First-principles data

Compound  Case  Functional  Remark  Result
a regular Ga-O bond near the interface of amorphous Al2O3 on amorphous InGa3Zn2O8  1.3 Å into the amorphous Al2O3 from interface 1, total charge 0, reaction: among the atoms of Ga-O + H2, a step that breaks H-H and forms O-H and Al-H  HISS  one path at one site in one model; not checked against measurements  relative energy of the initial state (zero: separated neutral site and H2 gas molecule) 0.95 eV; energy change from the isolated neutral site and gaseous H2 to the final state 1.93 eV
an O vacancy near the interface of SiO2 on Si(001)  0.0 Å into the Si from interface 1, total charge 0, reaction: Si-Si + H2 → Si-H + H-Si  r2SCAN meta-GGA  one path at one site in one model; the reactants have a lower arrangement; not checked against measurements  relative energy of the initial state (zero: separated neutral site and H2 gas molecule) 0.91 eV
regular In-O bond near the a-HfO2/a-InGaZn4O7 interface  0.7 Å into the amorphous InGaZn4O7 from interface 2, total charge 0, reaction: In-O + H2 → In-H + H-O  RPBE  one path at one site in one model; not checked against measurements  relative energy of the initial state (zero: separated neutral site and H2 gas molecule) 0.57 eV; relative energy of the transition state (zero: separated neutral site and H2 gas molecule) 1.99 eV; energy change from the isolated neutral site and gaseous H2 to the final state 0.88 eV
oxygen vacancy near the a-SiO2/a-InGaZnO4 interface (model 2)  1.2 Å into the amorphous InGaZnO4 from interface 1, total charge 0, reaction: the O vacancy + H2 → 2 H on its cations  r2SCAN meta-GGA  one path at one site in one model; not checked against measurements  relative energy of the initial state (zero: separated neutral site and H2 gas molecule) 0.15 eV; relative energy of the transition state (zero: separated neutral site and H2 gas molecule) 1.23 eV
near-interface oxygen vacancy in a-Al2O3/a-InGaZnO4  0.4 Å into the amorphous Al2O3 from interface 2, total charge 0, reaction: the O vacancy + H2 → 2 H on its cations  HSE06 hybrid DFT  one path at one site in one model; the H2 is bound to the site; the start is hardly a minimum; not checked against measurements  relative energy of the initial state (zero: separated neutral site and H2 gas molecule) 1.38 eV
near-interface oxygen vacancy in a-HfO2/a-SiO2  2.7 Å into the amorphous HfO2 from interface 1, total charge 0, reaction: the O vacancy + H2 → 2 H on its cations  HSE06 hybrid DFT  one path at one site in one model; an end point may not be fully relaxed; not checked against measurements  relative energy of the initial state (zero: separated neutral site and H2 gas molecule) 1.44 eV